Sn2Pb2S3Se (No. 8) by HSE06 (remark: doubtful: the cell and its end members may not have kept one structure) => energy of mixing from Pb4S3Se and Sn4S3Se in the C2/m structure -0.072 meV/atom